Computed values

We ran HSE06 hybrid DFT on Br_Te (site 4 of 4) in Sn4AsTe7 [No. 164] (sublattice concentration 1/21) and found that its average DOS within approximately ±0.4 eV of the Fermi level is 0.347 states/eV per atom.
When the (11-20) surface of RbPdF6 [R-3m] (7.7 Å film) is calculated with r2SCAN+rVV10, the average DOS within approximately ±0.2 eV of the Fermi level is 1.441 states/eV per atom.
Experiment gives undoped CdSnO3 (ilmenite, R-3) a band gap of 3.07 eV. We ran DD-RSH-CAM on Au_Sn in rhombohedral CdSnO3 (sublattice concentration 1/8) (remark: doubtful) and found that its calculated widest band gap in the vicinity of the Fermi level is 3.067 eV.
We ran HSE12s on a (001)-cut slab of Zn3In (thickness of about 8 Å, with substitution of the outermost In by Al) and found that its work function is 4.09 eV.
When Mo_W (site 2 of 4) in W4Ni3 [No. 1] (sublattice concentration 1/16) is calculated with DFT (PBEsol), the substitution energy E_sub is -0.16 eV.
When Nb_Zr in Zr2Rh2Ag [No. 127] (sublattice concentration 1/12) is calculated with r2SCAN meta-GGA, the lattice parameter a is 7.531 Å, the c is 3.178 Å, the ⟨dNN⟩ (dopant site, 6-fold coordination) is 2.663 Å and the volumetric strain based on volume per atom is -0.668 %.
When Fe_Ni in MgNiSn2 [No. 65] (sublattice concentration 1/9) is calculated with MACE-MPA-0 (machine-learned potential), the substitution energy E_sub is 0.95 eV.
When the (100) surface of CaRuCuSi2 [I-4m2] (9.9 Å film) is calculated with PET-MAD-S 1.6 (machine-learned potential), the E_surf is 1.54 J/m2.
We ran r2SCAN meta-GGA on a (110) slab of CrMnCoSi [No. 216] (film thickness 5.9 Å) and found that its average DOS within approximately ±0.2 eV of the Fermi level is 0.410 states/eV per atom, its spin polarization near EF is 29.65 % and its largest atomic spin magnetic moment is 4.139 μB.
When Si_Ge (next to 1 Ni, 3 Ru and 5 Ti) in Ti2RuNiGe2 [No. 31] (sublattice concentration 1/8) is calculated with r2SCAN+SOC, the average DOS within approximately ±0.4 eV of the Fermi level is 0.630 states/eV per atom.
When Hf2IrPd [No. 63] is calculated with PET-OMat-S (machine-learned potential), the Voigt–Reuss–Hill shear modulus is 52.03 GPa, the VRH-averaged elastic modulus E is 141.6 GPa, the Poisson's ratio (Voigt–Reuss–Hill average) is 0.361, the polycrystalline longitudinal sound velocity is 4.029 km s⁻¹, the isotropic aggregate VS is 1.881 km s⁻¹ and the ΘD (elastic) is 238.4 K.
We ran HSE12 on Al5PAsSb3 [No. 160] and found that its calculated band-gap energy is 1.27 eV.
We ran DFT (PBEsol) on Si substituting for Zn in ZnGeO3 [Pnma] (1 in 8) (remark: doubtful: the moment doesn't fit the electron count, so bands are partly filled on this k-mesh) and found that its M_tot per cell is 0.667 μB and its largest atomic spin magnetic moment is 0.167 μB.
We ran SG4 on the (110) surface of TiNb2Mo [Fm-3m] (9.1 Å film) and found that its work function is 4.39 eV.
When Nb_Cu in TiCu2Al [No. 225] (sublattice concentration 1/16) is calculated with HSE06 hybrid DFT, the average DOS within approximately ±0.4 eV of the Fermi level is 0.325 states/eV per atom.
We ran TASK on ordered BaSe0.75Te0.25 [No. 139] (remark: doubtful) and found that its CBM effective mass is 0.41 m_e.
When Ca2LaIr [No. 62] is calculated with mBEEF, the average DOS within approximately ±0.4 eV of the Fermi level is 0.791 states/eV per atom.
We ran r2SCAN0 on RbSeO4F [No. 2] and found that its calculated band-gap energy is 6.48 eV.
We ran r2SCAN meta-GGA on Hf2TaGe6 [No. 21] and found that its average DOS within approximately ±0.4 eV of the Fermi level is 0.279 states/eV per atom.
When Ag8Zn2Ga [No. 12] is calculated with DFT (PBEsol) (remark: without LO-TO splitting), the ω_max(Γ) is 171 1/cm.
When a (11-20) slab of Cd4ZnS4Te [No. 160] (film thickness 8.3 Å) is calculated with DFT (PBEsol), the ionization energy is 5.63 eV.
When the (11-20) surface of NaAcTe2 [R-3m] (9.4 Å film) is calculated with r2SCAN meta-GGA, the CBM depth below vacuum is 2.56 eV.
When Si_Cu in T′-La2CuO4 [No. 139] (sublattice concentration 1/5) is calculated with HSE06 hybrid DFT, the average DOS within approximately ±0.4 eV of the Fermi level is 0.058 states/eV per atom.
When a (100) slab of BaPdAlSi2 [No. 119] (film thickness 6.4 Å) is calculated with PBEsol+SOC, the work function is 3.66 eV.